First-principles data

r2SCAN+rVV10 gives cubic CsRb3O2 in Pn-3m a nearest neighbours (Cs–O) of 2.95 Å and a nearest neighbours (Rb–O) of 2.95 Å.
r²SCAN predicts that tetragonal Hf2RhIn in P4/mmm has a nearest neighbours (Hf–Rh) of 2.81 Å and a nearest neighbours (In–In) of 3.06 Å.
r²SCAN predicts that orthorhombic PbCuHgO4 in Imma has a nearest neighbours (Cu–O) of 1.98 Å, a nearest neighbours (Pb–O) of 2.17 Å and a nearest neighbours (Hg–O) of 2.24 Å.
r²SCAN predicts that monoclinic Ba2AuSi2 in C2/m has a nearest neighbours (Si–Si) of 2.34 Å, a nearest neighbours (Au–Si) of 2.59 Å and a nearest neighbours (Ba–Si) of 3.30 Å.